First-principles data

formula; space group; method; result
KCuPuBr5; C2/c; r2SCAN+rVV10; "mh* (∥ b) 5.1 mₑ; hole effective mass mh* at 8° from [100] 6.0 mₑ; mh* (8° from c*) 18 mₑ"
Tl2PuTa3O12; R-3m; r2SCAN+U; atomic volume 16.3 A^3/atom
Fr5AuPoO2; P4/mmm; r2SCAN+rVV10; "mean net atomic charge of Fr from Bader analysis 0.76 e; mean net atomic charge of Au from Bader analysis 0.05 e; mean net atomic charge of Po from Bader analysis -1.37 e; mean net atomic charge of O from Bader analysis -1.24 e"
YCrUO6; P-31c; r2SCAN+U shifted to the HSE06 gap; "photon energy hν at the 1 per micron onset of direct absorption 3.48 eV; computed onset–gap separation (E_onset − E_gap) 0.21 eV; photon energy hν at the 10 per micron onset of direct absorption 4.04 eV; direct absorption coefficient at 589 nm 0.00 per μm; η_max of an ideal 0.5 μm thick solar cell (direct transitions only) 1.1 %"
FeN2F2; C2/m; r2SCAN+rVV10 shifted to the HSE06 gap; "RI at 589 nm (vibration direction 29° from a) 1.44; n (λ = 589 nm, E at 24° to b) 1.45; principal index of refraction at λ = 589 nm with vibration direction 7° from c 1.55"
Ca2SnTe3; Immm; r2SCAN+rVV10; "elastic modulus c11 74.6 GPa; elastic modulus c12 11.3 GPa; elastic modulus c13 40.8 GPa; elastic modulus c22 110 GPa; elastic modulus c23 11.5 GPa; elastic modulus c33 77.3 GPa"
wattersite (Hg5CrO6); -; r2SCAN+U; "average volume of mercury atoms by Bader partitioning 24.1 Å³; average volume of chromium atoms by Bader partitioning 7.4 Å³; average volume of oxygen atoms by Bader partitioning 14.8 Å³"
SrPbTe2; P4/mmm; r2SCAN + SOC; Eg (r2SCAN+SOC) 0.41 eV